{"formula": "Th3Al2", "sg": "No. 127", "case": "V_{Th}^× (6-fold site), 30-atom cell, Th-rich", "xc": "DFT (r2SCAN)", "formation energy [eV]": 2.79}
{"formula": "Ga3YN4", "sg": "No. 215", "case": "Ga_{Y}^×, 32-atom cell, from the pure elements", "xc": "PET-OMAD-S (machine-learned potential)", "formation energy [eV]": 1.01}
{"formula": "Bi4S3Te3", "sg": "No. 2", "case": "S_{Te}^× (3-fold site), 30-atom cell, from the pure elements", "xc": "MACE-MPA-0+D3(BJ) (machine-learned potential)", "formation energy [eV]": -0.17}
{"formula": "WMo3N2", "sg": "No. 25", "case": "C_{i}^×, 24-atom cell, from the pure elements", "xc": "MACE-MPA-0 (machine-learned potential)", "formation energy [eV]": 0.18}